r2SCAN predicts that B1 Mg2 O5 Sc1 in Pbam, orthorhombic has a magnetic moment of 0.00 μB per atom.

HSE06 predicts that Al1 Cu1 S6 Zn4 in C222, orthorhombic has a magnetic moment of 0.00 μB per atom.

HSE06 gives La3 O12 Y5 in Pm, monoclinic a magnetic moment of 0.00 μB per atom.

HSE06+D3 predicts that P-phase NaNbO3 in Pbcm has a magnetic moment of 0.00 μB per atom.